DFT results

With SevenNet-l3i5 (machine-learned potential), we obtain for Au$_2$Mg in P6$_3$/mmc a G$_{VRH}$ of 9.95 GPa, an E$_{VRH}$ of 28.83 GPa, an elastic stiffness coefficient c$_{11}$ of 111.1 GPa, an elastic stiffness coefficient c$_{12}$ of 92.99 GPa, an elastic stiffness coefficient c$_{13}$ of 73.64 GPa and an elastic stiffness coefficient c$_{33}$ of 152.4 GPa. Calculations on Co$_5$Cu$_2$Ni$_3$ in Amm2 with SevenNet-l3i5 (machine-learned potential) yield a G$_{VRH}$ of 69.94 GPa, an E$_{VRH}$ of 189.3 GPa, a VRH Poisson's ratio of 0.353, a polycrystalline longitudinal elastic wave velocity v$_l$ of 5.851 km s⁻¹, a transverse acoustic velocity v$_T$ in polycrystalline form of 2.787 km s⁻¹ and a Θ$_D$ (elastic) of 419.3 K. With PBEsol, we obtain for sodium hexafluorotitanate (Na$_2$TiF$_6$) in P-31m (lattice parameters set to Ag$_2$TiF$_6$ values) a G$_{VRH}$ of 15.79 GPa, an E$_{VRH}$ of 38.76 GPa, an elastic stiffness coefficient c$_{11}$ of 41.49 GPa, an elastic stiffness coefficient c$_{12}$ of 12.63 GPa and an elastic stiffness coefficient c$_{13}$ of 12.91 GPa. With MACE-MPA-0 (machine-learned potential), we obtain for Al$_5$Cu$_4$Fe in P4/mmm a G$_{VRH}$ of 43.39 GPa, an E$_{VRH}$ of 116.9 GPa, an elastic stiffness coefficient c$_{11}$ of 179.1 GPa, an elastic stiffness coefficient c$_{12}$ of 118.8 GPa, an elastic stiffness coefficient c$_{13}$ of 116.7 GPa and an elastic stiffness coefficient c$_{33}$ of 124.1 GPa. Calculations on Co2Cu3Pt3 in Pm with EAM (force field) yield a G$_{VRH}$ of 50.46 GPa, an E$_{VRH}$ of 138.6 GPa, a VRH Poisson's ratio of 0.373, a polycrystalline longitudinal elastic wave velocity v$_l$ of 4.073 km s⁻¹, a transverse acoustic velocity v$_T$ in polycrystalline form of 1.832 km s⁻¹ and a Θ$_D$ (elastic) of 266.2 K. Calculations on Co$_3$W in Pm-3n with PET-OMat-S (machine-learned potential) yield a G$_{VRH}$ of 40.49 GPa, an E$_{VRH}$ of 114.9 GPa, an elastic stiffness coefficient c$_{11}$ of 398.7 GPa, an elastic stiffness coefficient c$_{12}$ of 153.3 GPa, an elastic stiffness coefficient c$_{44}$ of 14.90 GPa and a VRH Poisson's ratio of 0.419. Calculations on ZrSi5N8 in F-43m with SevenNet-0+D3(BJ) (machine-learned potential) yield a G$_{VRH}$ of 87.85 GPa, an E$_{VRH}$ of 240.6 GPa, an elastic stiffness coefficient c$_{11}$ of 384.9 GPa, an elastic stiffness coefficient c$_{12}$ of 268.8 GPa, an elastic stiffness coefficient c$_{44}$ of 116.0 GPa and a VRH Poisson's ratio of 0.370. Calculations on Co$_{14}$FePt in Amm2 with PET-OMat-S (machine-learned potential) yield a G$_{VRH}$ of 91.20 GPa, an E$_{VRH}$ of 225.5 GPa, a VRH Poisson's ratio of 0.236, a polycrystalline longitudinal elastic wave velocity v$_l$ of 5.163 km s⁻¹, a transverse acoustic velocity v$_T$ in polycrystalline form of 3.035 km s⁻¹ and a Θ$_D$ (elastic) of 446.6 K. With SevenNet-0 (machine-learned potential), we obtain for Pt$_3$V in P6$_3$/mmc a G$_{VRH}$ of 56.68 GPa, an E$_{VRH}$ of 158.6 GPa, a total-energy difference E − E_Pm-3m of -41.46 meV per atom, a VRH Poisson's ratio of 0.399, a polycrystalline longitudinal elastic wave velocity v$_l$ of 4.374 km s⁻¹ and a transverse acoustic velocity v$_T$ in polycrystalline form of 1.794 km s⁻¹. Calculations on AsGa$_5$P$_2$Sb$_2$ in I-4m2 (lattice parameters set to In$_5$P$_2$AsSb$_2$ values) with r2SCAN yield a G$_{VRH}$ of 29.03 GPa, an E$_{VRH}$ of 58.46 GPa, an elastic stiffness coefficient c$_{11}$ of 60.16 GPa, an elastic stiffness coefficient c$_{12}$ of -3.07 GPa, an elastic stiffness coefficient c$_{13}$ of 2.12 GPa and an elastic stiffness coefficient c$_{33}$ of 55.19 GPa. Calculations on AuINi$_2$O$_6$ in R3 with PET-OMat-S (machine-learned potential) yield a G$_{VRH}$ of 31.40 GPa, an E$_{VRH}$ of 86.29 GPa, an elastic stiffness coefficient c$_{11}$ of 193.1 GPa, an elastic stiffness coefficient c$_{12}$ of 104.8 GPa, an elastic stiffness coefficient c$_{13}$ of 73.07 GPa and an elastic stiffness coefficient c$_{33}$ of 154.4 GPa. Calculations on Ag$_3$BiO$_4$ in P-43m with MACE-MPA-0 (machine-learned potential) yield a G$_{VRH}$ of 9.40 GPa, an E$_{VRH}$ of 26.84 GPa, an elastic stiffness coefficient c$_{11}$ of 72.26 GPa, an elastic stiffness coefficient c$_{12}$ of 57.00 GPa, an elastic stiffness coefficient c$_{44}$ of 10.80 GPa and a VRH Poisson's ratio of 0.428. With PET-OMat-S (machine-learned potential), we obtain for Au$_5$Co in Cmmm (remark: not the ground state) a G$_{VRH}$ of 18.52 GPa, an E$_{VRH}$ of 53.09 GPa, a VRH Poisson's ratio of 0.433, a polycrystalline longitudinal elastic wave velocity v$_l$ of 3.049 km s⁻¹, a transverse acoustic velocity v$_T$ in polycrystalline form of 1.044 km s⁻¹ and a Θ$_D$ (elastic) of 137.5 K. Calculations on Al$_2$Ni$_3$PdTi$_2$ in P3m1 with PET-OMat-S (machine-learned potential) yield a G$_{VRH}$ of 52.01 GPa, an E$_{VRH}$ of 139.8 GPa, an elastic stiffness coefficient c$_{11}$ of 238.2 GPa, an elastic stiffness coefficient c$_{12}$ of 112.4 GPa, an elastic stiffness coefficient c$_{13}$ of 98.50 GPa and an elastic stiffness coefficient c$_{33}$ of 245.3 GPa. Calculations on GeHg$_2$P$_4$Si in I-4 with PBEsol yield a G$_{VRH}$ of 40.74 GPa, an E$_{VRH}$ of 104.4 GPa, an elastic stiffness coefficient c$_{11}$ of 118.0 GPa, an elastic stiffness coefficient c$_{12}$ of 60.28 GPa and an elastic stiffness coefficient c$_{13}$ of 62.82 GPa. With MACE-MPA-0 (machine-learned potential), we obtain for FeGe$_2$ScZr in C2/m a G$_{VRH}$ of 61.18 GPa, an E$_{VRH}$ of 156.8 GPa, a VRH Poisson's ratio of 0.281, a polycrystalline longitudinal elastic wave velocity v$_l$ of 5.542 km s⁻¹, a transverse acoustic velocity v$_T$ in polycrystalline form of 3.057 km s⁻¹ and a Θ$_D$ (elastic) of 393.6 K. Calculations on Ca$_3$Cu$_4$Sr in P3m1 with PET-OMat-S (machine-learned potential) yield a G$_{VRH}$ of 14.32 GPa, an E$_{VRH}$ of 37.10 GPa, an elastic stiffness coefficient c$_{11}$ of 61.33 GPa, an elastic stiffness coefficient c$_{12}$ of 30.98 GPa, an elastic stiffness coefficient c$_{13}$ of 15.52 GPa and an elastic stiffness coefficient c$_{33}$ of 38.40 GPa. Calculations on PtTa in Pmma with PET-OMat-S (machine-learned potential) yield a G$_{VRH}$ of 91.33 GPa, an E$_{VRH}$ of 242.3 GPa, a VRH Poisson's ratio of 0.327, a polycrystalline longitudinal elastic wave velocity v$_l$ of 4.331 km s⁻¹, a transverse acoustic velocity v$_T$ in polycrystalline form of 2.197 km s⁻¹ and a Θ$_D$ (elastic) of 288.0 K. With SevenNet-0 (machine-learned potential), we obtain for Fe2PdMn6 in C2/m (remark: not the ground state) a G$_{VRH}$ of 47.07 GPa, an E$_{VRH}$ of 130.7 GPa, a VRH Poisson's ratio of 0.389, a polycrystalline longitudinal elastic wave velocity v$_l$ of 5.415 km s⁻¹, a transverse acoustic velocity v$_T$ in polycrystalline form of 2.313 km s⁻¹ and a Θ$_D$ (elastic) of 344.9 K. Calculations on Cs$_3$FeO$_4$ in I4/mmm with PET-OMat-S (machine-learned potential) yield a G$_{VRH}$ of 8.32 GPa, an E$_{VRH}$ of 22.58 GPa, an elastic stiffness coefficient c$_{11}$ of 58.39 GPa, an elastic stiffness coefficient c$_{12}$ of 30.12 GPa, an elastic stiffness coefficient c$_{13}$ of 14.73 GPa and an elastic stiffness coefficient c$_{33}$ of 27.48 GPa. With PET-OMat-S (machine-learned potential), we obtain for Al$_3$FeRh$_2$ in P4/mmm a G$_{VRH}$ of 110.6 GPa, an E$_{VRH}$ of 276.1 GPa, an elastic stiffness coefficient c$_{11}$ of 319.9 GPa, an elastic stiffness coefficient c$_{12}$ of 117.9 GPa, an elastic stiffness coefficient c$_{13}$ of 111.4 GPa and an elastic stiffness coefficient c$_{33}$ of 321.9 GPa. Calculations on AgCdF3 in Pm-3m, no. 221 with PBEsol yield a G$_{VRH}$ of 12.59 GPa, an E$_{VRH}$ of 35.71 GPa, an elastic stiffness coefficient c$_{11}$ of 135.2 GPa, an elastic stiffness coefficient c$_{12}$ of 40.87 GPa and an elastic stiffness coefficient c$_{44}$ of 2.87 GPa. With PET-OMat-S (machine-learned potential), we obtain for CdCuLaPd in R3m a G$_{VRH}$ of 22.65 GPa, an E$_{VRH}$ of 60.97 GPa, an elastic stiffness coefficient c$_{11}$ of 106.3 GPa, an elastic stiffness coefficient c$_{12}$ of 64.60 GPa, an elastic stiffness coefficient c$_{13}$ of 46.01 GPa and an elastic stiffness coefficient c$_{33}$ of 80.32 GPa. With PET-OMAD-S (machine-learned potential), we obtain for AuPbZn$_2$ in P4/mmm a G$_{VRH}$ of 9.44 GPa, an E$_{VRH}$ of 27.10 GPa, an elastic stiffness coefficient c$_{11}$ of 89.13 GPa, an elastic stiffness coefficient c$_{12}$ of 73.98 GPa, an elastic stiffness coefficient c$_{13}$ of 59.67 GPa and an elastic stiffness coefficient c$_{33}$ of 79.41 GPa.